{"compound": "HfTaC₂", "space_group": "P4/nmm, tetragonal", "system": "superlattice, 2/2 stacking", "method": "DFT (PBEsol)", "elastic Debye temperature [K]": 577.0}
{"compound": "Hf₂Pd", "space_group": "I4/mmm, tetragonal", "system": "+0.5% isotropic strain within the (001) plane", "method": "DFT (PBEsol)", "resistivity times mean free path, ρλ (in the basal plane) [10⁻¹⁶ Ω m²]": 12.11, "resistivity times mean free path, ρλ (along c) [10⁻¹⁶ Ω m²]": 12.59, "energy relative to the unstrained cell [meV/atom]": 0.482, "mean in-plane stress, positive in tension [GPa]": 0.900}